BiTiTaO6 [P-31c] | r2SCAN | E(VB) − E(VB−1): 1.20 eV
C6H5K2NaO7 [P-1] | r2SCAN+rVV10 shifted to the HSE06 gap | refractive index (589 nm, 37° from c): 1.53 | principal refractive index at 589 nm (28° from b): 1.58 | refractive index for 589 nm light polarised at an angle of 11° to the a-axis: 1.67